{"compound": "gas-phase dissociative ionization e⁻ + GaMe3(NHMe2) → GaMe3⁺ + HNMe2 + 2 e⁻", "method": "B2GP-PLYP-D3(BJ)//ωB97X-D3(BJ)", "remark": "not checked against measurements", "thermochemical threshold energy at 0 K [eV]": 9.43}